Computed values

formula	space group	case	theory	remark	out-of-plane strain normal to (0001) [%]
WSeTe	P-6m2	ε_biax = +0.75% in the (0001) plane	PBE+D3(BJ)	-	-0.298
Zn2HgS3	P3m1	ε_biax = +0.5% in the (0001) plane	r2SCAN	-	-0.336
quartz (SiO2)	P3221	ε_biax = +0.8% in the (0001) plane	PBE	-	-0.175
Ga5AlN6	R3	-2.4% biaxial strain in the (0001) plane	r2SCAN	-	1.151
Al2Cu3Ag3	R-3m	ε_biax = -1.2% in the (0001) plane	PBEsol	-	0.957
Pt2NbS2Te4	P3m1	ε_biax = -1% in the (0001) plane	PBE+D3(BJ)	-	1.571
2H-WSe2	P63/mmc	+0.5% biaxial strain in the (0001) plane	PBE+D3(BJ)	-	-0.191
AlGaIr4Be2	R-3m	ε_biax = +0.8% in the (0001) plane	r2SCAN	-	-0.667
AlBN2	R3m	+0.5% biaxial strain in the (0001) plane	PBE	-	-0.143
μ-Co6Nb7	-	ε_biax = +1% in the (0001) plane	PBEsol	-	-0.801
Mn2CaAs2	P-3m1	ε_biax = -2% in the (0001) plane	PBE	-	1.211
SnC	P63mc	+2% biaxial strain in the (0001) plane	r2SCAN	-	-0.663
CrZrCN	R3m	-0.5% biaxial strain in the (0001) plane	PBEsol	not the ground state	0.318
ScGe2SbS5	P3m1	+1% biaxial strain in the (0001) plane	rev-vdW-DF2	-	-0.727
Co2Ir	P-3m1	ε_biax = +0.8% in the (0001) plane	PBEsol	-	-0.557
Zn4Mg4S5Se3	R3m	ε_biax = -3% in the (0001) plane	PBEsol	-	2.170